Calculated properties

[the study of a defect (r2SCAN, against HSE06's band edges)] Ba2V2O7 [P-1], Pb on V's site: defect's formation energy in mid-gap, under the growth that favours it = 3.32 eV
[PBEsol] Hg8Cd7PdO16 [C2/m] (remark: the magnetic order is undecided): largest atomic moment = 0.23 μB, magnetisation = 0.01 T, size of the spin polarisation at Fermi level = 54 %, lead of parallel spins over the best other order = 0.0 meV per magnetic atom
[r2SCAN] ZrTi2Co [Cmcm]: formation energy = -0.16 eV per atom
[r2SCAN+rVV10] rhombohedral potassium arsenide (K2As) [#166]: formation energy = -0.50 eV per atom
[HSE06] rock-salt barium telluride [#225]: calculated band gap = 2.30 eV
[r2SCAN] tetragonal zirconium copper silicide (Zr4CuSi) [#124], (101) face: surface energy = 1.85 J/m²
[r2SCAN] monoclinic BiCd4O(BO3)3 [#8]: formation energy = -1.86 eV per atom
[r2SCANh] cubic silver zinc indium oxide (AgZn7In16O32) [#215]: density = 6.79 g/cm³, energy above competing phases = 55 meV/atom